Computed values

At the PET-OMat-S (machine-learned potential) level, Sr3Mg4La [P4/mmm] shows a lowest optical phonon at the zone centre (negative if imaginary) of 46.94 cm⁻¹.
According to PET-OMat-S (machine-learned potential), ordered CGe0.25Si1.75 [P3m1] has a lowest optical phonon at the zone centre (negative if imaginary) of -139.2 cm⁻¹.
At the PET-MAD-S 1.6 (machine-learned potential) level, AuRh7 [Fm-3m] shows a lowest optical phonon at the zone centre (negative if imaginary) of 94.21 cm⁻¹.
According to SevenNet-l3i5 (machine-learned potential), Hf3Mn3Ru4Ir2 [P4/mmm] has a lowest optical phonon at the zone centre (negative if imaginary) of 52.39 cm⁻¹.
At the PBEsol level, V6Pt7 [R-3m] shows a lowest optical phonon at the zone centre (negative if imaginary) of -50.25 cm⁻¹.
At the PBEsol level, Ni2AuAgIn4 [P2/m] shows a lowest optical phonon at the zone centre (negative if imaginary) of 47.60 cm⁻¹.
At the PBEsol level, MnCo2In [Fm-3m] shows a lowest optical phonon at the zone centre (negative if imaginary) of 202.5 cm⁻¹.
According to PET-OMat-S (machine-learned potential), Ag3Ba2SrAsSb2 [Amm2] has a lowest optical phonon at the zone centre (negative if imaginary) of -43.20 cm⁻¹.
At the MACE-MPA-0 (machine-learned potential) level, Co2RuAl4 [R3m] shows a lowest optical phonon at the zone centre (negative if imaginary) of 53.68 cm⁻¹.
According to HSE03, Y2TaNbPb2 [P-4m2] has a lowest optical phonon at the zone centre (negative if imaginary) of 62.20 cm⁻¹.
At the PBEsol level, BaRuPF [P4/nmm] shows a lowest optical phonon at the zone centre (negative if imaginary) of 68.57 cm⁻¹.
At the PBEsol level, CsLaTa2O6 [Fm-3m] shows a lowest optical phonon at the zone centre (negative if imaginary) of -50.08 cm⁻¹.
According to PET-OMat-S (machine-learned potential), NbMo2Ni [R-3m] has a lowest optical phonon at the zone centre (negative if imaginary) of -31.65 cm⁻¹.
According to MACE-MPA-0 (machine-learned potential), ordered Cd0.2Zn0.8O [I4/mmm] has a lowest optical phonon at the zone centre (negative if imaginary) of 68.03 cm⁻¹.
According to PBEsol+U, TmCd3 [Pm-3m] has a lowest optical phonon at the zone centre (negative if imaginary) of 63.69 cm⁻¹.
At the PET-OMat-S (machine-learned potential) level, Hf3VO8 [R-3m] shows a lowest optical phonon at the zone centre (negative if imaginary) of 81.14 cm⁻¹.